Calculated properties

According to r2SCAN meta-GGA, an O atom (bonded to 2 Ga and 1 Zn; 3.48 Å from the defect) at interstitial H (charge +1; as a hydroxyl; nearest metals Ga at 2.3 Å, Ga at 2.6 Å, In at 2.7 Å, Ga at 2.9 Å and Ga at 3.1 Å) in low-density non-crystalline InGaZnO4 (mass density 4.75 g/cm³) (remark: such values missed their lab check; a learned potential made the glass; includes a lasting rearrangement of the glass) has a quadrupole coupling C_Q of ¹⁷O of 6.09 MHz and a field-gradient asymmetry η of 0.50.
At the DD-PBE0 level, the F dopant at the O site of amorphous In-Zn-O with cation ratio In:Zn = 1:5 (on the site of a host O formerly bound to Zn (1.94 Å), Zn (1.94 Å), Zn (2.03 Å) and Zn (2.14 Å)) (remark: a learned potential made the glass; not checked against measurements; one site in one model) shows a reaction energy of filling the O vacancy (negative if favourable) (from ½F2, charge 0 when empty and +1 when filled, Fermi level at the conduction band minimum) of -4.50 eV and a reaction energy of filling the O vacancy (negative if favourable) (from ½F2, charge +2 when empty and +1 when filled, Fermi level at the conduction band minimum) of -4.35 eV.
According to r2SCAN+rVV10, the reaction Hf(NMe2)4 → Hf(NMe2)3* + NMe2* (Hf(NMe2)4 = tetrakis(dimethylamido)hafnium) at a full inhibitor layer of benzaldehyde (bound by benzaldehyde → C7H5O* + ½ H2; 2.5 per nm²), less one molecule per cell, on clean (0001) facet of Ru (1.57 nm² periodic slab model) (remark: the inhibitors move aside, over an unknown barrier) has a reacting Hf-N distance at the transition state of 3.39 Å, a reacting Hf-Ru distance at the transition state of 4.88 Å and a reacting N-Ru distance at the transition state of 2.12 Å.
According to HISS, interstitial N2 in a-InGaZnO with In:Ga:Zn = 2:2:1 (next to a void, where at charge 0 it settles as molecular N2, both N atoms lacking metal bonds, Fermi level at the bottom of the conduction band, N2 gas as the reference state) (remark: a learned potential made the glass; not checked against measurements; without dispersion; one site in one model) has a formation energy (charge 0) of 0.34 eV.
According to r2SCAN ΔSCF on r2SCAN+rVV10 geometries, an O atom (in C5H7O2; bonded to C, and to Si of the surface; O-C 1.30 Å, O-surface Si 1.74 Å) of reacted acetylacetone (enol) (split into C5H7O2 (on Si) and H (on O)) on dehydrated a-SiO2 (strained, exposed Si sites, 1.4 free OH nm⁻²) (coverage = 0.69/nm2) (remark: not checked against measurements; one small patch, and a learned potential made the glass; the surface is metastable, as it has a lower form; other products may be lower) has a core-level O 1s binding-energy shift (relative to O bonded to C in gaseous Hacac) of 1.96 eV, an initial-state part of the O 1s shift (relative to O bonded to C in gaseous Hacac) of 2.57 eV and a final-state (screening) part of the O 1s shift (relative to O bonded to C in gaseous Hacac) of -0.61 eV.
According to rev-vdW-DF2, NF3 on Mo(110) bearing a (2×1) half layer of O at threefold sites (coverage 0.89 per nm², reacted: split into N (on Mo) and 3 × F (on Mo), 3 F-N bonds opened) (remark: not checked against measurements; other products may be lower) has a reactive adsorption energy from the gas (negative if exothermic) of -9.96 eV.
According to r2SCAN meta-GGA, PtCu3 in No. 221 (remark: not checked against measurements) has an electron-phonon coupling constant λ of 0.128, a transport electron-phonon coupling constant λ_tr of 0.136 and a logarithmic average phonon energy ω_log of 15.1 meV.
At the HSE06-D3(BJ)//r2SCAN+rVV10 level, tetrakis(dimethylamido)zirconium adsorbed on amorphous Al2O3 with 7.2×10¹⁴ OH/cm² (1.11 nm² periodic slab model) (remark: not checked against measurements; crowded by its periodic images; includes a surface proton's move; one patch of a glass that a learned potential made; the slab has a lower form) shows a molecular adsorption energy (negative if bound) of -2.18 eV.
At the LDA on r2SCAN+rVV10 geometries level, an isolated slab with 8 metal-atom layers built from bulk P42/nmc HfO2 in the (100) orientation (HCl adsorbed on both surfaces at 1 per 37 Å² each, indexed to lattice parameters 3.6, 3.6 and 5.2 Å) (remark: not checked against measurements; rough, as the bare film leaves this phase) shows an energy change from the bare film (per HCl taken up, negative if favorable) of -2.027 eV.
According to r2SCAN+rVV10, the etch step CH2F2(g) → CH2F (on 1 O and 1 Ti) + F (on 1 Ti) (CH2F2 breaking its C-F bond) on anatase TiO2 (101) surface without adsorbates (lateral cell size: 1.16 nm²) has a F-C distance at the transition state (a bond that the reaction breaks) of 2.00 Å and a lower bound on the transition state's imaginary frequency of 364 cm-1.
According to r2SCAN+rVV10, the band of the bend of SiH bonded to three Si (2 modes per cell) at the reacting site before the step SbH3(g) → SbH2* + H* (at two bonded surface atoms (bare Si and bare Si)) on otherwise H-terminated Si(110) (slab model with a cell area of 1.3 nm²) has a harmonic wavenumber (intensity-weighted mean) of 624 cm-1 and a harmonic wavenumber with D in place of H of 467 cm-1.
According to HSE06 hybrid DFT, the O-N pair (O_{i}–N_{C}) in 4H-SiC (4H polytype, charge 0, spin 1/2, on the quasi-cubic site of C, about Cs symmetry, nucleus: Si with 1 N at 1.81 Å and 3 C at 1.87 Å, 2.73 Å from the atom with the most spin) (remark: this charge is never the stable one) has a net spin on the atom (in its Voronoi cell) of 0.061 electrons, a net s spin on the atom (in its PAW sphere) of 0.001 electrons, a net p spin on the atom (in its PAW sphere) of 0.007 electrons and a net d spin on the atom (in its PAW sphere) of 0.011 electrons.
According to HSE06-D3(BJ) on r2SCAN+rVV10 geometries, a parallel bilayer of ZrS2 on H-MoTe2 in AbA AbC stacking (stacking written from the bottom layer up, anion sites capitalized, lattice mismatch fully accommodated by strain) (remark: not checked against measurements; sensitive to the layer spacing, which this method didn't relax) has an energy relative to AbA BcA stacking of 138.94 meV per unit cell.
At the HSE06 + transition-state theory with a kT/h prefactor level, non-defect Zn-O bond near the interface of a-InGaZn4O7 covered by a-HfO2 (1.9 Å into the amorphous InGaZn4O7 from interface 2, total charge 0, reaction: Zn-O + H2O → Zn-OH + H-O) (remark: one path at one site in one model; not checked against measurements) shows a log10 of the zero-point-corrected forward rate per second (at 125 °C) of 2.8, a log10 of the zero-point-corrected forward rate per second (at 400 °C) of 7.1, a log10 of the zero-point-corrected reverse rate per second (at 125 °C) of 8.4 and a log10 of the zero-point-corrected reverse rate per second (at 400 °C) of 10.5.
At the a collision-limit estimate on ωB97M-V//PBE0-D3(BJ) level, the gas-phase reaction B(tBu)3 → B(tBu)2 + tBu (remark: not checked against measurements) shows a log10 of an upper bound on the high-pressure rate constant in s⁻¹ (200 °C) of -12.9, a log10 of an upper bound on the high-pressure rate constant in s⁻¹ (300 °C) of -6.8 and a log10 of an upper bound on the high-pressure rate constant in s⁻¹ (400 °C) of -2.6.
According to optB88-vdW//r2SCAN+rVV10, the reaction [C4H10O3P]* + Ru(tmm)(CO)3 → [C4H10O3P]Ru(tmm)(CO)2* + CO (Ru(tmm)(CO)3 = tricarbonyl(trimethylenemethane)ruthenium) at a full inhibitor layer of butylphosphonic acid (bound by BuPO3H2 → PC4H10O3* + ½ H2; 5.4 per nm²), less one molecule per cell, on clean (111) facet of Cu (1.48 nm² periodic slab model) (remark: not checked against measurements; from a constrained structure, not a true saddle; the products lie above the transition state; the reference layer relaxed to a lower form; the top may be a constrained point on the way into the layer) has a transition-state energy (relative to the separated reactants) of 2.46 eV.